Calculated properties

At the DFT-PBEsol level, (Sc, H) co-doped anatase TiO2 (1 Sc_Ti + 1 H_i in 8 f.u.) (lowest in energy of the arrangements tried, relaxed to σ_ij = 0, Cm space group) (remark: not checked against measurements) shows a lowest zone-center optical phonon frequency of the 25-atom cell without LO-TO splitting of 64 cm^-1 and a highest long-wavelength optical phonon frequency (25-atom cell, no longitudinal-transverse splitting) of 3390 cm^-1.

According to ωB97M-V//ωB97X-D3(BJ), the gas-phase dissociative ionization e⁻ + Si(GeH3)(OMe)3 → Si(GeH3)(OMe)2⁺ + OCH3 + 2 e⁻ (remark: not checked against measurements) has a thermochemical onset at 0 K of 10.91 eV.

At the r²SCAN+rVV10 level, the reaction GaCH3* → Ga* + CH3* (decomposition of an adsorbed fragment; the group's CH3 moves to a surface Ge atom that is two bonds from its site) bridging the two atoms of one dimer (Ge and Ge) on (001)-(2×1) surface of Si with a Ge surface layer one atom thick, clean away from the reaction site (A = 2.36 nm² per surface cell) (remark: not checked against measurements; the initial surface has a lower form; the surface rearranged as it relaxed) shows a reaction energy (negative = exothermic) of -0.95 eV.

According to HSE06-D3(BJ)//r²SCAN+rVV10, the reaction HfH* + F* + H2(g) → HfH2* + HF(g) at a top Hf atom (originally bonded to 6 F) on HfF4(100) surface (surface area of 1.52 nm² per cell) (remark: not checked against measurements) has a ligand-uptake reaction energy of 1.94 eV.